Calculated properties

Formula  Space group  System  Functional  Remark  Result
ZrTaIr2Si2 (zirconium tantalum iridium silicide)  P21/m  silicon-site germanium (GeSi) (9-fold site), 1 in 8  DFT-r2SCAN  -  substitution energy 0.92 eV
Fe-Pd-Ni compound FePd2Ni5  I4/mmm  -  MACE-MPA-0 (machine-learned potential)  -  shear modulus (Hill average) 85.66 GPa; Young's modulus (Hill average) 224.2 GPa; elastic constant C11 282.1 GPa; elastic constant C12 146.2 GPa; elastic constant C13 164.9 GPa; elastic constant C33 244.2 GPa
Rh-Cu compound Rh5Cu  P4/mmm  (110) slab, 7.6 Å film  DFT-HSE06  doubtful: it includes the strain energy of another functional's geometry  surface energy 2.55 J/m²
Sr-Mg-In compound Sr8MgIn2  Immm  (010) slab, 9.6 Å film  DFT-r2SCAN  -  surface energy 0.45 J/m²
ZnCdSb2Te4Cl2  C2/m  -  DFT-PBEsol  -  electron effective mass 0.17 electron masses
Ge3Si  P21/m  -  DFT-HSE06  -  computed smallest direct gap 0.565 eV
CoPt2Ni3  P3m1  (11-20) surface, 5.3 Å film  DFT-HSE06  -  computed band gap 0.00 eV
TiHf2S2Se4  P-3m1  hafnium-site niobium (NbHf), 1 in 8  r2SCAN+D3(BJ)  -  lattice constant a 3.622 Å; lattice constant c 18.04 Å; mean distance from the doped site to its 6 nearest neighbours 2.608 Å; change in volume per atom -1.460 %
Sc-Au-In compound ScAuIn  P-62m  (10-10) slab, 11.0 Å film  DFT-r2SCAN  -  surface energy 1.41 J/m²
GdPd2O4 (gadolinium palladium oxide)  I41/a  neutral gadolinium-on-palladium antisite (GdPd), 28-atom cell  DFT-HSE06  -  density of states within about 0.4 eV of the Fermi level 0.051 states/eV per atom; spin polarisation near the Fermi level -1.36 %; net spin moment of the cell 34 μB; largest spin moment on one atom 6.931 μB
InGa4P4As  Cm  (010) surface, 7.9 Å film  DFT-HSE06  -  computed band gap 1.88 eV
FeBaO6I  P312  neutral oxygen vacancy (VO), 27-atom cell, from the pure elements  DFT-r2SCAN  not the ground state  formation energy 1.97 eV